Crystal; Case; Theory; Remark; Substitution energy [eV]
pseudobrookite-type magnesium dititanate; substitutional Ir on the Mg site, substituted fraction x = 1/6; r2SCAN; doubtful; 8.0